Computed values

BeGeAs₂ in I4̄2d, tetragonal by r2SCAN => Ge NQCC (absolute value) 1.53 MHz, maximum germanium nuclear quadrupole resonance (NQR) frequency 0.255 MHz, EFG Vzz (As) -21.3 ×10²¹ V/m², (Vxx − Vyy)/Vzz at the As site 0.62, As NQCC (absolute value) 160 MHz, maximum arsenic nuclear quadrupole resonance (NQR) frequency 85.2 MHz
Ni₉Al₂As in P4/mmm, tetragonal by r2SCAN => As NQCC (absolute value) 23.3 MHz, maximum arsenic nuclear quadrupole resonance (NQR) frequency 11.6 MHz
MgCu₄Al₈ in I4/mmm, tetragonal by r2SCAN => Cu NQCC (absolute value) 10.7 MHz, maximum copper nuclear quadrupole resonance (NQR) frequency 5.40 MHz
Cs₂NbBr₅Cl in I4mm, tetragonal by r2SCAN+rVV10 => Nb NQCC (absolute value) 78.1 MHz, maximum niobium nuclear quadrupole resonance (NQR) frequency 13.0 MHz, EFG Vzz (Cl) 5.65 ×10²¹ V/m², (Vxx − Vyy)/Vzz at the Cl site 0.00, Cl NQCC (absolute value) 11.2 MHz, maximum chlorine nuclear quadrupole resonance (NQR) frequency 5.58 MHz
C₅H₁₂ClN in P2₁/c, monoclinic by r2SCAN+rVV10 => Cl NQCC (absolute value) 6.66 MHz, maximum chlorine nuclear quadrupole resonance (NQR) frequency 3.40 MHz
MgAu₆Zn₆ in P6/mmm, hexagonal by r2SCAN => Zn NQCC (absolute value) 7.37 MHz, maximum zinc nuclear quadrupole resonance (NQR) frequency 2.21 MHz
FeRhPdPt in I-4m2 by r2SCAN => Pd NQCC (absolute value) 23.9 MHz, maximum palladium nuclear quadrupole resonance (NQR) frequency 7.17 MHz
SrZnGa₂Al in I4̄m2, tetragonal by r2SCAN => Zn NQCC (absolute value) 9.50 MHz, maximum zinc nuclear quadrupole resonance (NQR) frequency 2.85 MHz, EFG Vzz (Ga) 1.43 ×10²¹ V/m², (Vxx − Vyy)/Vzz at the Ga site 0.14, Ga NQCC (absolute value) 5.93 MHz, maximum gallium nuclear quadrupole resonance (NQR) frequency 2.97 MHz
Ag₂FeInO₄ in P3̄m1, trigonal by r2SCAN+U => In NQCC (absolute value) 76.8 MHz, maximum indium nuclear quadrupole resonance (NQR) frequency 12.8 MHz
barium zirconium sulfide in Cc, monoclinic by r2SCAN+rVV10 => Zr NQCC (absolute value) 26.8 MHz, maximum zirconium nuclear quadrupole resonance (NQR) frequency 7.76 MHz
Ta₇Nb₂Pd in P1̄, triclinic by r2SCAN => Pd NQCC (absolute value) 31.4 MHz, maximum palladium nuclear quadrupole resonance (NQR) frequency 8.41 MHz
C₁₇H₁₁NO in Pc, monoclinic by r2SCAN+rVV10 => N NQCC (absolute value) 3.83 MHz, maximum nitrogen nuclear quadrupole resonance (NQR) frequency 2.96 MHz
Ba₈As₃NI₄ in R3̄m, rhombohedral by r2SCAN+rVV10 => N NQCC (absolute value) 0.301 MHz, maximum nitrogen nuclear quadrupole resonance (NQR) frequency 0.226 MHz
SrMgGe3 in Cmcm by r2SCAN => Mg NQCC (absolute value) 2.44 MHz, maximum magnesium nuclear quadrupole resonance (NQR) frequency 0.660 MHz
rubidium tetrachloropalladate in P4/mmm, tetragonal by r2SCAN+rVV10 => Cl NQCC (absolute value) 35.1 MHz, maximum chlorine nuclear quadrupole resonance (NQR) frequency 17.6 MHz
C20H18OS in P21 by r2SCAN+rVV10 => S NQCC (absolute value) 26.2 MHz, maximum sulfur nuclear quadrupole resonance (NQR) frequency 13.4 MHz